Calculated properties

tetragonal (P42/nmc) Hf$_{0.5}$Zr$_{0.5}$O$_2$:Ga with Ga at a cation-site fraction of 6.25% and compensating V_O at an O-site fraction of 1.56%, stress-free, one quasi-random Hf15Zr15Ga2O63 cell; r2SCAN+rVV10 (remark: not checked against measurements); isotropic aggregate bulk modulus, (K$_V$ + K$_R$)/2: 161 GPa; arithmetic mean of the Voigt and Reuss shear moduli: 52 GPa
intermetallic LiPd$_2$Sn in #225, (110) top surface, current along [1-10], single crystal with fully diffuse surfaces; r2SCAN + a Boltzmann size-effect model (remark: not checked against measurements; its bulk resistivity comes from a calculation that missed its lab check; the phonons aren't converged; the lattice has imaginary phonons at 295 K in one or more functionals); 295 K resistivity of a square nanowire, 5 nm × 5 nm cross-section: 27.0 μΩ cm; 295 K resistivity of a square nanowire, 10 nm × 10 nm cross-section: 18.1 μΩ cm; 295 K resistivity of a square nanowire, 20 nm × 20 nm cross-section: 13.5 μΩ cm